First-principles data

hexagonal MnFeGe
functional: PBEsol
DOS near E_F (about ±0.2 eV): 0.746 states/eV per atom
near-E_F spin polarization: 0.34 %
maximum local spin moment: 2.203 μ_B

orthorhombic Ti4Mn3Ru (space group Pmmm, orthorhombic), in the V4Mn3Ru lattice
functional: PBEsol
DOS near E_F (about ±0.2 eV): 0.841 states/eV per atom

hexagonal ScNbCN (space group P-6m2, hexagonal)
functional: vdW-DF3-opt2
DOS near E_F (about ±0.2 eV): 0.372 states/eV per atom

La2Au3Al4Ge (space group P-4m2), -3% uniaxial strain along [100], other dimensions held
functional: PBEsol
DOS near E_F (about ±0.2 eV): 0.371 states/eV per atom
strain energy: 8.750 meV atom⁻¹
uniaxial stress σ (positive in tension): -4.908 GPa

cubic AuRh7 (space group Fm-3m, cubic)
functional: OFR2
DOS near E_F (about ±0.2 eV): 1.660 states/eV per atom

cubic Rh3Ga (space group Fm-3m, cubic)
functional: r2SCAN+SOC
DOS near E_F (about ±0.2 eV): 0.822 states/eV per atom
maximum local spin moment: 0.838 μ_B
magnitude of the largest atomic orbital magnetic moment: 0.107 μ_B

Nb3CrN3 (space group Immm)
functional: HSE06
DOS near E_F (about ±0.2 eV): 0.331 states/eV per atom
near-E_F spin polarization: 21.91 %
maximum local spin moment: 2.445 μ_B

rhombohedral TaNb3Mo3Al (space group R3, rhombohedral), -1.5% (11-20) biaxial strain
functional: r2SCAN
DOS near E_F (about ±0.2 eV): 0.574 states/eV per atom
strain energy: 8.654 meV atom⁻¹
average in-plane stress (tensile positive): -5.293 GPa

hexagonal WTa2Se6 (space group P-6m2, hexagonal)
functional: LDA
DOS near E_F (about ±0.2 eV): 0.560 states/eV per atom

tetragonal CuNi2In (space group I-4m2, tetragonal)
functional: r2SCAN+rVV10
DOS near E_F (about ±0.2 eV): 0.556 states/eV per atom
mean carrier speed at the Fermi energy: 5.142 10⁵ m/s

CoAu5 (space group Cmmm)
functional: N12
remark: not the ground state
DOS near E_F (about ±0.2 eV): 0.651 states/eV per atom
near-E_F spin polarization: -55.42 %
maximum local spin moment: 1.608 μ_B
MAE (positive for easy axis): -0.011 meV atom⁻¹
MAE per unit volume (positive for easy-axis anisotropy): -0.104 MJ/m³
M_orb for the most magnetic atomic species: 0.086 μ_B

hexagonal Co6BGa2 (space group P-62m, hexagonal), ferromagnetic order
functional: PBEsol+SOC
DOS near E_F (about ±0.2 eV): 1.296 states/eV per atom
maximum local spin moment: 1.068 μ_B
magnitude of the largest atomic orbital magnetic moment: 0.078 μ_B

tetragonal Sc3ZrAu2 (space group P4/mmm, tetragonal)
functional: WC
DOS near E_F (about ±0.2 eV): 0.920 states/eV per atom

monoclinic Si7C (space group Pm, monoclinic), ε_biax = +3% in the (100) plane, all other strains zero
functional: MS-B86bl
DOS near E_F (about ±0.2 eV): 0.042 states/eV per atom

monoclinic LaYAg3Zn (space group Cm, monoclinic), ε_biax = +2% in the (100) plane, all other strains zero
functional: PBEsol
DOS near E_F (about ±0.2 eV): 0.727 states/eV per atom
strain energy: 7.499 meV atom⁻¹
average in-plane stress (tensile positive): 2.888 GPa

triclinic AuSe2Br6 (space group P-1, triclinic), at 1 GPa
functional: rMS-RPBEl
DOS near E_F (about ±0.2 eV): 0.316 states/eV per atom

cubic TaRh (space group Pm-3m, cubic), in the ScRh lattice
functional: MGGAC
DOS near E_F (about ±0.2 eV): 1.446 states/eV per atom
mean carrier speed at the Fermi energy: 4.274 10⁵ m/s

cubic LuPo (space group Fm-3m, cubic)
functional: HSE06
DOS near E_F (about ±0.2 eV): 0.598 states/eV per atom
mean carrier speed at the Fermi energy: 7.860 10⁵ m/s

In2AlSb3 (space group I4/mmm), +3% uniaxial strain along [110]
functional: r2SCAN
DOS near E_F (about ±0.2 eV): 0.571 states/eV per atom
strain energy: 6.161 meV atom⁻¹
uniaxial stress σ (positive in tension): 2.535 GPa

monoclinic Zr4NiSi4 (space group C2/m, monoclinic)
functional: vdW-DF2
DOS near E_F (about ±0.2 eV): 0.565 states/eV per atom

triclinic Ni4Ge (space group P-1, triclinic)
functional: r2SCAN
DOS near E_F (about ±0.2 eV): 1.053 states/eV per atom

tetragonal Ti7Bi (space group I4/mmm, tetragonal), -1.5% (110) biaxial strain
functional: r2SCAN
DOS near E_F (about ±0.2 eV): 1.182 states/eV per atom
strain energy: 7.618 meV atom⁻¹
average in-plane stress (tensile positive): -3.877 GPa

δ-Ni2Al3 (space group P-3m1, trigonal)
functional: r2SCAN
DOS near E_F (about ±0.2 eV): 0.234 states/eV per atom
G_VRH: 99.16 GPa
E_VRH: 242.4 GPa
elastic stiffness c11: 268.7 GPa
elastic stiffness c12: 86.64 GPa
elastic stiffness c13: 72.20 GPa
experiment: Young's modulus = 224 GPa

Co3Ni4 (space group C2/m)
functional: r2SCAN
DOS near E_F (about ±0.2 eV): 0.856 states/eV per atom
near-E_F spin polarization: -67.23 %
maximum local spin moment: 1.961 μ_B